First-principles data

the reaction SiH3CH3* → CH3* + SiH3* on Si-terminated CoSi2(111) precovered with 1.3 iPr-amd per nm² (1.49 nm² cell, iPr-amd: N,N'-diisopropylacetamidinate) was studied in rev-vdW-DF2, where its C-Si distance in the transition state (breaking bond) equals 2.30 Å, its magnitude of the transition state's imaginary frequency (rigid slab) equals 255 cm-1, its net Bader charge on the adsorbate in the transition state equals -0.30 e and its zero-point correction to the forward barrier equals -0.03 eV.
Within rev-vdW-DF2, the SiCl-elimination step cyclo[C(CH3)(SiCl)CHCHCHCH]* → (MeCp)* + SiCl* on an Si-terminated ZrSi2(021) slab (cell axes ordered c < a < b) is found to have a C-Si distance in the transition state (breaking bond) of 2.29 Å, a magnitude of the transition state's imaginary frequency (rigid slab) of 142 cm-1, a net Bader charge on the adsorbate in the transition state of -0.67 e and a zero-point correction to the forward barrier of -0.02 eV.
Within rev-vdW-DF2, the reaction SiH3CH3* → CH3* + SiH3* on Si-terminated TaSi2(10-12) precovered with 17.7 Ta per nm² (1.53 nm² cell) (remark: the layer has a lower arrangement that the search missed; the barrier may be too high, as the path starts above the reactants' lowest state) is found to have a C-Si distance in the transition state (breaking bond) of 2.52 Å, a magnitude of the transition state's imaginary frequency (rigid slab) of 194 cm-1, a net Bader charge on the adsorbate in the transition state of -1.25 e and a zero-point correction to the forward barrier of -0.06 eV.
Within rev-vdW-DF2, the reaction SiH3CH3* → CH3* + SiH3* on Si-terminated PtSi(011) (axes b < a < c) precovered with 3.8 CH2CHCH2 per nm² (1.58 nm² cell) (remark: the barrier may be too high, as the path starts above the reactants' lowest state) is found to have a C-Si distance in the transition state (breaking bond) of 2.19 Å, a magnitude of the transition state's imaginary frequency (rigid slab) of 447 cm-1, a net Bader charge on the adsorbate in the transition state of -0.11 e and a zero-point correction to the forward barrier of -0.04 eV.